r2SCAN+SOC predicts that n-type carriers in Al2Sr3O6 (I4/mmm) has a thermopower S with 1e+18 carriers/cm³ at 600 K of -588 μV K⁻¹, a thermopower S with 1e+19 carriers/cm³ at 600 K of -392 μV K⁻¹, a thermopower S with 1e+20 carriers/cm³ at 600 K of -216 μV K⁻¹ and a thermopower S with 1e+21 carriers/cm³ at 600 K of -77 μV K⁻¹.

HSE06+SOC gives holes in SnS (Cmcm) a thermopower S with 1e+18 carriers/cm³ at 600 K of 667 μV K⁻¹, a thermopower S with 1e+19 carriers/cm³ at 600 K of 468 μV K⁻¹, a thermopower S with 1e+20 carriers/cm³ at 600 K of 270 μV K⁻¹ and a thermopower S with 1e+21 carriers/cm³ at 600 K of 88 μV K⁻¹.

HSE06+SOC gives holes in CdMgTe2 (R3m) a thermopower S with 1e+18 carriers/cm³ at 600 K of 574 μV K⁻¹, a thermopower S with 1e+19 carriers/cm³ at 600 K of 379 μV K⁻¹, a thermopower S with 1e+20 carriers/cm³ at 600 K of 201 μV K⁻¹ and a thermopower S with 1e+21 carriers/cm³ at 600 K of 65 μV K⁻¹.

r2SCAN+SOC gives n-type carriers in ZrTeO5 (C2/c) a thermopower S with 1e+18 carriers/cm³ at 600 K of -519 μV K⁻¹, a thermopower S with 1e+19 carriers/cm³ at 600 K of -322 μV K⁻¹ and a thermopower S with 1e+20 carriers/cm³ at 600 K of -144 μV K⁻¹.

HSE06+SOC gives holes in NaK3P2O6F2 (P-3m1) a thermopower S with 1e+18 carriers/cm³ at 600 K of 741 μV K⁻¹, a thermopower S with 1e+19 carriers/cm³ at 600 K of 543 μV K⁻¹, a thermopower S with 1e+20 carriers/cm³ at 600 K of 345 μV K⁻¹ and a thermopower S with 1e+21 carriers/cm³ at 600 K of 157 μV K⁻¹.

r2SCAN+SOC predicts that holes in BeZnGe2N4 (I-4) has a thermopower S with 1e+18 carriers/cm³ at 600 K of 720 μV K⁻¹, a thermopower S with 1e+19 carriers/cm³ at 600 K of 522 μV K⁻¹, a thermopower S with 1e+20 carriers/cm³ at 600 K of 328 μV K⁻¹ and a thermopower S with 1e+21 carriers/cm³ at 600 K of 163 μV K⁻¹.

HSE06+SOC predicts that electrons in Sr3Ta6Si4O26 (P-62m) has a thermopower S with 1e+18 carriers/cm³ at 600 K of -679 μV K⁻¹, a thermopower S with 1e+19 carriers/cm³ at 600 K of -480 μV K⁻¹, a thermopower S with 1e+20 carriers/cm³ at 600 K of -280 μV K⁻¹ and a thermopower S with 1e+21 carriers/cm³ at 600 K of -82 μV K⁻¹.

HSE06+SOC predicts that holes in AgCN4H4 (P-1) has a thermopower S with 1e+18 carriers/cm³ at 600 K of 668 μV K⁻¹, a thermopower S with 1e+19 carriers/cm³ at 600 K of 470 μV K⁻¹, a thermopower S with 1e+20 carriers/cm³ at 600 K of 273 μV K⁻¹ and a thermopower S with 1e+21 carriers/cm³ at 600 K of 97 μV K⁻¹.

r2SCAN+SOC gives holes in Li4Sr3Sb4 (Immm) (remark: The undoped crystal's own electrons and holes change the coefficient by 10 μV/K or more up to 10²⁰ per cm³ at 300 K, up to 10²¹ at 600 K and up to 10²¹ at 900 K, and the second set's often at heavier doping and lower temperature too. Those values, of which some even have their sign reversed, hang on the overlap, and on giving electrons and holes the same relaxation time. r2SCAN can close a real gap. HSE06 gives these bands no gap) a thermopower S with 1e+18 carriers/cm³ at 600 K of -6 μV K⁻¹, a thermopower S with 1e+19 carriers/cm³ at 600 K of -6 μV K⁻¹, a thermopower S with 1e+20 carriers/cm³ at 600 K of 1 μV K⁻¹ and a thermopower S with 1e+21 carriers/cm³ at 600 K of 35 μV K⁻¹.

r2SCAN+SOC predicts that electrons in SrMgGe2O6 (C2/c) has a thermopower S with 1e+18 carriers/cm³ at 600 K of -466 μV K⁻¹, a thermopower S with 1e+19 carriers/cm³ at 600 K of -271 μV K⁻¹ and a thermopower S with 1e+20 carriers/cm³ at 600 K of -105 μV K⁻¹.

r2SCAN+SOC predicts that n-type carriers in CaSi2B2O8 (P-1) has a thermopower S with 1e+18 carriers/cm³ at 600 K of -605 μV K⁻¹, a thermopower S with 1e+19 carriers/cm³ at 600 K of -408 μV K⁻¹, a thermopower S with 1e+20 carriers/cm³ at 600 K of -223 μV K⁻¹ and a thermopower S with 1e+21 carriers/cm³ at 600 K of -87 μV K⁻¹.

r2SCAN+SOC predicts that holes in AgBSe2 (I-42d) has a thermopower S with 1e+18 carriers/cm³ at 600 K of 727 μV K⁻¹, a thermopower S with 1e+19 carriers/cm³ at 600 K of 530 μV K⁻¹, a thermopower S with 1e+20 carriers/cm³ at 600 K of 337 μV K⁻¹ and a thermopower S with 1e+21 carriers/cm³ at 600 K of 165 μV K⁻¹.

HSE06+SOC gives n-type carriers in R-Nb2O5 a thermopower S with 1e+18 carriers/cm³ at 600 K of -560 μV K⁻¹, a thermopower S with 1e+19 carriers/cm³ at 600 K of -363 μV K⁻¹, a thermopower S with 1e+20 carriers/cm³ at 600 K of -180 μV K⁻¹ and a thermopower S with 1e+21 carriers/cm³ at 600 K of -78 μV K⁻¹.

r2SCAN+SOC gives holes in K2BaCr2O8 (R-3m) a thermopower S with 1e+18 carriers/cm³ at 600 K of 775 μV K⁻¹, a thermopower S with 1e+19 carriers/cm³ at 600 K of 577 μV K⁻¹, a thermopower S with 1e+20 carriers/cm³ at 600 K of 380 μV K⁻¹ and a thermopower S with 1e+21 carriers/cm³ at 600 K of 195 μV K⁻¹.

r2SCAN+SOC predicts that holes in Sr4P2Te (Fd-3m) has a thermopower S with 1e+18 carriers/cm³ at 600 K of 769 μV K⁻¹, a thermopower S with 1e+19 carriers/cm³ at 600 K of 570 μV K⁻¹, a thermopower S with 1e+20 carriers/cm³ at 600 K of 372 μV K⁻¹ and a thermopower S with 1e+21 carriers/cm³ at 600 K of 173 μV K⁻¹.

r2SCAN+SOC predicts that holes in ScLa3O6 (R-3) (remark: The holes are so heavy that they may hop rather than move in bands, which the calculation assumes) has a thermopower S with 1e+18 carriers/cm³ at 600 K of 824 μV K⁻¹, a thermopower S with 1e+19 carriers/cm³ at 600 K of 626 μV K⁻¹, a thermopower S with 1e+20 carriers/cm³ at 600 K of 427 μV K⁻¹ and a thermopower S with 1e+21 carriers/cm³ at 600 K of 230 μV K⁻¹.